First-principles data

Ga4Mg7La3 in C2/m | r²SCAN | lanthanum 5d occupation number per atom: 2.5 | normalized first moment of the occupied La 5d projected density of states about E_F: -1.60 eV | lanthanum 4f occupation number per atom: 0.1 | normalized first moment of the occupied La 4f projected density of states about E_F: -1.09 eV | gallium 4s occupation number per atom: 1.4 | normalized first moment of the occupied Ga 4s projected density of states about E_F: -6.16 eV
Cd4MgO5 in I4/mmm | r²SCAN | cadmium 4d occupation number per atom: 9.9 | centroid of the occupied Cd 4d PDOS (E_VBM = 0): -6.97 eV | oxygen 2p occupation number per atom: 5.3 | centroid of the occupied O 2p PDOS (E_VBM = 0): -2.36 eV
Sn7Ru3 in Im-3m | r²SCAN | ruthenium 4d occupation number per atom: 7.6 | normalized first moment of the occupied Ru 4d projected density of states about E_F: -1.94 eV | tin 5s occupation number per atom: 1.4 | normalized first moment of the occupied Sn 5s projected density of states about E_F: -7.15 eV | tin 5p occupation number per atom: 2.4 | normalized first moment of the occupied Sn 5p projected density of states about E_F: -3.25 eV
Zn15Pt2Sc2 in R-3m | r²SCAN | scandium 3d occupation number per atom: 2.2 | normalized first moment of the occupied Sc 3d projected density of states about E_F: -1.77 eV | platinum 5d occupation number per atom: 9.3 | normalized first moment of the occupied Pt 5d projected density of states about E_F: -3.42 eV | zinc 3d occupation number per atom: 10 | normalized first moment of the occupied Zn 3d projected density of states about E_F: -7.79 eV
CuBaAs2 in Fmm2 | r²SCAN | barium 5p occupation number per atom: 6.0 | normalized first moment of the occupied Ba 5p projected density of states about E_F: -13.38 eV | copper 3d occupation number per atom: 9.7 | normalized first moment of the occupied Cu 3d projected density of states about E_F: -3.03 eV | arsenic 4s occupation number per atom: 1.8 | normalized first moment of the occupied As 4s projected density of states about E_F: -10.53 eV
TlRbSiSe3 in C2/m | r²SCAN+rVV10 | rubidium 4p occupation number per atom: 6.0 | centroid of the occupied Rb 4p PDOS (E_VBM = 0): -10.47 eV | thallium 6s occupation number per atom: 1.9 | centroid of the occupied Tl 6s PDOS (E_VBM = 0): -4.04 eV | thallium 6p occupation number per atom: 1.0 | silicon 3p occupation number per atom: 2.3
ZnFe2Zr6 in Immm | r²SCAN | zirconium 4d occupation number per atom: 3.1 | normalized first moment of the occupied Zr 4d projected density of states about E_F: -1.73 eV | iron 3d occupation number per atom: 6.9 | normalized first moment of the occupied Fe 3d projected density of states about E_F: -2.07 eV | zinc 3d occupation number per atom: 9.9 | normalized first moment of the occupied Zn 3d projected density of states about E_F: -7.10 eV
Sc2IrPdAl4 in Amm2 | r²SCAN | aluminum 3p occupation number per atom: 2.3 | normalized first moment of the occupied Al 3p projected density of states about E_F: -3.13 eV